First-principles data

## CaGeO₆Ti₂ [Fm3̄m], at 6 GPa
CHGNet 0.3.0 (machine-learned potential) results
wavenumber of the lowest-lying optical phonon at the Brillouin zone centre (negative if imaginary): -313.3 cm⁻¹

## AlB2-type B₂Y, (0001) plane strained biaxially by +1%
DFT (PBE) results
remark: without LO-TO splitting
highest Γ-point phonon frequency: 583 cm⁻¹

## Al₂P₇Sc₅ [C2/m], (010) plane strained biaxially by -2%
PET-OMAD-S (machine-learned potential) results
V/N: 17 Å³ per atom

## Sc3GaO6 [R3], at 5 GPa
r²SCAN+D3(BJ)-ATM results
hole effective mass mh* harmonically averaged over directions: 1.280 m₀